First-principles data

formula & symmetry & system & theory & remark & result \\
\hline
a shorted capacitor of polar (Pca21) Hf0.5Zr0.5O2 (001) between Mo(110) electrodes & - & 8 cation planes thick, ordered alloy, bcc Mo strained to fit the film, abrupt single-domain model, polarization counted from cubic fluorite, with 1/2 O removed and 1/2 F added for each outermost cation at its top interface, polarized away from the top interface & TASK on r²SCAN+rVV10 geometries & not checked against measurements & out-of-plane electric field in the film (negative if it opposes the polarization) 0.2 MV/cm \\
HfZrO4 & Pc & Rh on Hf's site, net spin 0 μB at charge -3 and 1 μB at charge -4, in a metastable form at charge -3 & DD-r²SCAN & it has rearranged away from the named sites; a lower electronic state was found; one charge is never the lowest (negative U); such barriers missed their lab check, and real ones can be far lower & classical capture barrier from the configuration-coordinate curves (electron capture at charge -3) 0.01 eV; Marcus capture barrier (electron capture at charge -3) 0.01 eV \\
surface reaction HCOOH_ads → CHOH_ads + O_ads on Mo(110) with 2.9 × 10¹⁴ cm⁻² of preadsorbed (CH$_3$)$_3$CN & - & 1.75 nm² cell & RPBE//rev-vdW-DF2 & the clean surface's cell may differ in width & energy of the transition state less that on the clean surface, both relative to the gas 0.76 eV \\
Nb3Al & Pm-3n & free-standing 0.83 nm diameter [100] nanowire, 16 atoms per repeat, as Al4Nb12, 300 K, current along the wire & r²SCAN & not checked against measurements; magnetic here, unlike the bulk, perhaps spuriously; another spin state competes; another spin state is nearly tied, and may conduct very differently; very sensitive to the Fermi level & ballistic conductance 1.34 G₀; ballistic conductance per cross-sectional area 0.191 ×10¹⁵ S/m²; ratio to the bulk's ballistic conductance per area 0.198; ratio to the bulk's conductivity (at the same constant relaxation time) 0.258; share of the ballistic conductance in the better-conducting spin channel 83 % \\
rutile GeO$_2$ & - & Si$_\text{Ge}$-As$_\text{Ge}$ complex, charge 0, spin 1/2, about C2v symmetry, nucleus: O with 1 Si at 1.78 Å, 1 Ge at 1.93 Å and 1 As at 1.95 Å, 1.95 Å from the atom with the most spin, mean of 2 alike & r²SCAN on HSE06 geometries & this charge is never the stable one & quadrupole coupling eQVzz/h of ¹⁷O 7.78 MHz; net spin on the atom (in its Voronoi cell) 0.095 electrons \\
the reaction AlH(N(CH3)2)2* → Al(N(CH3)2)2* + H* on Al-terminated D023-ZrAl3(110) & - & - & optB88-vdW//rev-vdW-DF2 & this method puts whole depositions too far uphill & reaction energy (each species adsorbed separately) 0.24 eV \\
Ga$_2$O$_3$ in the amorphous phase & - & O atom (bonded to 3 Ga at 1.87 to 1.90 Å), defect-free, quenched sample 5 & r²SCAN with semicore states & such values missed their lab check; a learned potential made the glass & quadrupole coupling C_Q of ¹⁷O 6.19 MHz \\
a bilayer of BiTeI (Te-Bi-I from the bottom) with its upper layer shifted 5/12 of the cell's long diagonal from AbC CaB stacking & - & sites lettered from the bottom, anions in capitals, AbC AbC is at 1/3 & r²SCAN+rVV10 & not checked against measurements & energy relative to AbC AbC stacking 12.49 meV per unit cell; interlayer spacing between the facing atomic planes 3.380 Å; electrostatic potential step (vacuum above minus below) -802.8 mV \\